Simulation summary

compound  symmetry  theory  result
Cl6CsLaNa2  R3  r2SCAN+rVV10  calculated direct band gap 4.98 eV
AgBiCs2  Cmcm  HSE06  calculated direct band gap 1.46 eV; calculated band gap including spin-orbit coupling 1.16 eV; calculated min. direct gap (incl. SOC) 1.39 eV
CsEuVS4  P21/m  HSE06  calculated direct band gap 1.26 eV
C14H8N6Ni2  C2/c  HSE06  calculated direct band gap 3.90 eV
Br6IrK2Na  R-3  HSE06  calculated direct band gap 2.87 eV; calculated band gap including spin-orbit coupling 2.73 eV; calculated min. direct gap (incl. SOC) 2.73 eV
Na3GaAs2  Ibam  HSE06  calculated direct band gap 1.47 eV; calculated band gap including spin-orbit coupling 1.40 eV
CsI8In2Tl  R-3  r2SCAN+rVV10  calculated direct band gap 2.91 eV; calculated band gap including spin-orbit coupling 2.50 eV
C4H7I2NS2  Cc  HSE06  calculated direct band gap 3.22 eV; calculated band gap including spin-orbit coupling 2.92 eV; calculated min. direct gap (incl. SOC) 2.97 eV